Calculated properties

| Compound | Symmetry | Functional | Result |
|---|---|---|---|
| HfNaCsBr6 | P-31c, trigonal | r2SCAN with spin–orbit coupling | valence-band spin splitting 0.00 meV; spin-splitting coefficient α_VB 0.00 eV Å; spin-orbit-induced spin splitting in the conduction band 0.00 meV; spin-splitting parameter α of the conduction band 0.00 eV Å |
| H3O2 | C2/c, monoclinic | r2SCAN with spin–orbit coupling | valence-band spin splitting 0.00 meV; spin-splitting coefficient α_VB 0.00 eV Å; spin-orbit-induced spin splitting in the conduction band 0.00 meV; spin-splitting parameter α of the conduction band 0.00 eV Å |
| ZnNa6F8 | Fm-3m, cubic | r2SCAN with spin–orbit coupling | valence-band spin splitting 0.00 meV; spin-splitting coefficient α_VB 0.00 eV Å; spin-orbit-induced spin splitting in the conduction band 0.00 meV; spin-splitting parameter α of the conduction band 0.00 eV Å |
| NbBeCaN3 | P21/m, monoclinic | r2SCAN with spin–orbit coupling | valence-band spin splitting 0.00 meV; spin-splitting coefficient α_VB 0.00 eV Å; spin-orbit-induced spin splitting in the conduction band 0.00 meV; spin-splitting parameter α of the conduction band 0.00 eV Å |
| C15H12N2OS | P-1, triclinic | r2SCAN with spin–orbit coupling | valence-band spin splitting 0.00 meV; spin-splitting coefficient α_VB 0.00 eV Å; spin-orbit-induced spin splitting in the conduction band 0.00 meV; spin-splitting parameter α of the conduction band 0.00 eV Å |
| In2BaSe4 | Cccm, orthorhombic | r2SCAN with spin–orbit coupling | valence-band spin splitting 0.00 meV; spin-splitting coefficient α_VB 0.00 eV Å; spin-orbit-induced spin splitting in the conduction band 0.00 meV; spin-splitting parameter α of the conduction band 0.00 eV Å |
| CuScSnSe3 | Pnma | r2SCAN with spin–orbit coupling | valence-band spin splitting 0.00 meV; spin-splitting coefficient α_VB 0.00 eV Å; spin-orbit-induced spin splitting in the conduction band 0.00 meV; spin-splitting parameter α of the conduction band 0.00 eV Å |
| MgCuAs | Pnma | r2SCAN with spin–orbit coupling | valence-band spin splitting 0.00 meV; spin-splitting coefficient α_VB 0.00 eV Å; spin-orbit-induced spin splitting in the conduction band 0.00 meV; spin-splitting parameter α of the conduction band 0.00 eV Å |
| TaY2NaO6 | R3, rhombohedral | r2SCAN with spin–orbit coupling | valence-band spin splitting 17 meV; spin-orbit-induced spin splitting in the conduction band 65 meV |
| CuLi3O2 | Ibam, orthorhombic | r2SCAN with spin–orbit coupling | valence-band spin splitting 0.00 meV; spin-splitting coefficient α_VB 0.00 eV Å; spin-orbit-induced spin splitting in the conduction band 0.00 meV; spin-splitting parameter α of the conduction band 0.00 eV Å |
| Zn2HgK2H6 | P-1, triclinic | r2SCAN with spin–orbit coupling | valence-band spin splitting 0.00 meV; spin-splitting coefficient α_VB 0.00 eV Å; spin-orbit-induced spin splitting in the conduction band 0.00 meV; spin-splitting parameter α of the conduction band 0.00 eV Å |
| La8GaAl7O24 | Pm-3m | r2SCAN with spin–orbit coupling | valence-band spin splitting 0.00 meV; spin-splitting coefficient α_VB 0.00 eV Å; spin-orbit-induced spin splitting in the conduction band 0.00 meV; spin-splitting parameter α of the conduction band 0.00 eV Å |
| ordered Cs1.5K0.5HgH4 | P-3m1, trigonal | r2SCAN with spin–orbit coupling | valence-band spin splitting 0.00 meV; spin-splitting coefficient α_VB 0.00 eV Å; spin-orbit-induced spin splitting in the conduction band 0.00 meV; spin-splitting parameter α of the conduction band 0.00 eV Å |
| C15H15BrN2O3 | P-1, triclinic | r2SCAN with spin–orbit coupling | valence-band spin splitting 0.00 meV; spin-splitting coefficient α_VB 0.00 eV Å; spin-orbit-induced spin splitting in the conduction band 0.00 meV; spin-splitting parameter α of the conduction band 0.00 eV Å |
| Y2SiBr2 | P-3m1, trigonal | r2SCAN with spin–orbit coupling | valence-band spin splitting 0.00 meV; spin-splitting coefficient α_VB 0.00 eV Å; spin-orbit-induced spin splitting in the conduction band 0.00 meV; spin-splitting parameter α of the conduction band 0.00 eV Å |
| SrSc2(SeO3)4 | P-1 | r2SCAN with spin–orbit coupling | valence-band spin splitting 0.00 meV; spin-splitting coefficient α_VB 0.00 eV Å; spin-orbit-induced spin splitting in the conduction band 0.00 meV; spin-splitting parameter α of the conduction band 0.00 eV Å |
| alpha-BaZrP2O8 | - | r2SCAN with spin–orbit coupling | valence-band spin splitting 0.00 meV; spin-splitting coefficient α_VB 0.00 eV Å; spin-orbit-induced spin splitting in the conduction band 0.00 meV; spin-splitting parameter α of the conduction band 0.00 eV Å |
| ordered LiTa0.25Nb0.75O3 | R3, rhombohedral | r2SCAN with spin–orbit coupling | valence-band spin splitting 21 meV; spin-splitting coefficient α_VB 0.24 eV Å; spin-orbit-induced spin splitting in the conduction band 67 meV |
| Cu2CdSn3S8 | R-3m | r2SCAN with spin–orbit coupling | valence-band spin splitting 0.00 meV; spin-splitting coefficient α_VB 0.00 eV Å; spin-orbit-induced spin splitting in the conduction band 0.00 meV; spin-splitting parameter α of the conduction band 0.00 eV Å |
| InAuLa2Se5 | Cmc21, orthorhombic | r2SCAN with spin–orbit coupling | valence-band spin splitting 8 meV; spin-splitting coefficient α_VB 0.38 eV Å; spin-orbit-induced spin splitting in the conduction band 0.00 meV; spin-splitting parameter α of the conduction band 0.12 eV Å |
| Ca2IClF2 | P4mm, tetragonal | r2SCAN with spin–orbit coupling | valence-band spin splitting 0.00 meV; spin-orbit-induced spin splitting in the conduction band 0.00 meV |
| ZnMgCsCl5 | C2/c, monoclinic | r2SCAN with spin–orbit coupling | valence-band spin splitting 0.00 meV; spin-splitting coefficient α_VB 0.00 eV Å; spin-orbit-induced spin splitting in the conduction band 0.00 meV; spin-splitting parameter α of the conduction band 0.00 eV Å |
| Al3RbCs2F12 | R-3m, rhombohedral | r2SCAN with spin–orbit coupling | valence-band spin splitting 0.00 meV; spin-splitting coefficient α_VB 0.00 eV Å; spin-orbit-induced spin splitting in the conduction band 0.00 meV; spin-splitting parameter α of the conduction band 0.00 eV Å |
| C15H12N2O | P-1, triclinic | r2SCAN with spin–orbit coupling | valence-band spin splitting 0.00 meV; spin-splitting coefficient α_VB 0.00 eV Å; spin-orbit-induced spin splitting in the conduction band 0.00 meV; spin-splitting parameter α of the conduction band 0.00 eV Å |
| NH4PO2F2 | Pnma, orthorhombic | r2SCAN with spin–orbit coupling | valence-band spin splitting 0.00 meV; spin-splitting coefficient α_VB 0.00 eV Å; spin-orbit-induced spin splitting in the conduction band 0.00 meV; spin-splitting parameter α of the conduction band 0.00 eV Å |
| Tl3SeBr | C2/m | r2SCAN with spin–orbit coupling | valence-band spin splitting 0.00 meV; spin-splitting coefficient α_VB 0.00 eV Å; spin-orbit-induced spin splitting in the conduction band 0.00 meV; spin-splitting parameter α of the conduction band 0.00 eV Å |
| SnSr7P6 | Ibam, orthorhombic | r2SCAN with spin–orbit coupling | valence-band spin splitting 0.00 meV; spin-splitting coefficient α_VB 0.00 eV Å; spin-orbit-induced spin splitting in the conduction band 0.00 meV; spin-splitting parameter α of the conduction band 0.00 eV Å |
| TlLiP2O7 | P21, monoclinic | r2SCAN with spin–orbit coupling | valence-band spin splitting 10 meV; spin-splitting coefficient α_VB 0.08 eV Å; spin-orbit-induced spin splitting in the conduction band 0.00 meV |
| C32H22O2 | P-1, triclinic | r2SCAN with spin–orbit coupling | valence-band spin splitting 0.00 meV; spin-splitting coefficient α_VB 0.00 eV Å; spin-orbit-induced spin splitting in the conduction band 0.00 meV; spin-splitting parameter α of the conduction band 0.00 eV Å |
| PdBi2O4 | P4/ncc, tetragonal | r2SCAN with spin–orbit coupling | valence-band spin splitting 0.00 meV; spin-splitting coefficient α_VB 0.00 eV Å; spin-orbit-induced spin splitting in the conduction band 0.00 meV; spin-splitting parameter α of the conduction band 0.00 eV Å |
| Ba2(PO4)I | P21/c | r2SCAN with spin–orbit coupling | valence-band spin splitting 0.00 meV; spin-splitting coefficient α_VB 0.00 eV Å; spin-orbit-induced spin splitting in the conduction band 0.00 meV; spin-splitting parameter α of the conduction band 0.00 eV Å |
| PtTe2S6 | C2/m, monoclinic | r2SCAN with spin–orbit coupling | valence-band spin splitting 0.00 meV; spin-splitting coefficient α_VB 0.00 eV Å; spin-orbit-induced spin splitting in the conduction band 0.00 meV; spin-splitting parameter α of the conduction band 0.00 eV Å |